the first intermediate in the aqueous cleavage of the Ga-O bond of Ga(OH)F(H2O)-OGa(OH)2(H2O) (a cluster model of Ga2O3) by H2O2 (keeping its O-O bond), 3 further explicit waters, etchant at 1 mol/L, a path on which the metal first binds the new group; at this point: with the bond whole and a new group other than water on the metal | ωB97M-V/SMD//B3LYP-D4 | Wiberg bond index (WBI) for the Ga-O bond to the departing group: 0.43 | intrinsic atomic orbital (IAO) charge on the Ga center: 1.32 e | q_IAO(leaving O): -0.82 e